Be2Zn2STe3 (space group Pmm2); GGA-PBEsol; bulk modulus K: 61 GPa
TiV2Mn3 (space group P4/mmm), same cell size and shape as TiNb2Mn3; GGA-PBEsol (remark: doubtful; without LO-TO splitting); highest-frequency Γ mode without LO–TO splitting: 289 cm^-1
ZrPt2O6 (space group P-31m); r²SCAN (remark: without LO-TO splitting); highest-frequency Γ mode without LO–TO splitting: 744 cm^-1
La3SnO (space group Imm2); HSE (remark: doubtful: it includes the strain energy of another functional's geometry); enthalpy of formation: -1.53 eV per atom
LaCoSn5 (space group P4/mmm); SCAN+rVV10; V/N: 23.5 A^3/atom
Bi2N (space group R-3m); HSE06+D3(BJ); electronic density of states near the Fermi level (within about 0.2 eV): 0.417 states/eV per atom
InGa5NPAs4 (space group Pmm2); r²SCAN (remark: doubtful: the gap is so narrow that the bands may be inverted); electron band mass: 0.04 m₀
Nb2Co (space group I4/mcm); TM; electronic density of states near the Fermi level (within about 0.2 eV): 0.901 states/eV per atom
Sn2Pb3Se2Te3 (space group R3m); r²SCAN (remark: without LO-TO splitting); highest-frequency Γ mode without LO–TO splitting: 141 cm^-1
Zn2CdO3 (space group Immm); MN12-SX; calculated E_g (direct): 2.463 eV
VPtGa (space group F-43m); SCAN; calculated E_g (direct): 0.788 eV
Sr6Ag3AlSn2 (space group C2); SevenNet-0 (machine-learned potential); lowest optical-branch frequency at the BZ center (negative for an imaginary mode): 46.19 cm^-1